First-principles data

| compound | case | method | remark | maximum displacement d$_{max}$ of O from its ideal site [angstrom] |
|---|---|---|---|---|
| Ba-substituted perovskite SrTiO$_{3}$ (1 Ba on Sr sites per 4 formula units) | Pm phase, (110) thin film with +2% in-plane biaxial strain | r2SCAN+rVV10 | not checked against measurements; for one orientation of the dopants | 0.06 |